compound  space group  method  electron effective mass [electron masses]
AuTeCl7  P-1  r2SCAN+rVV10  1.50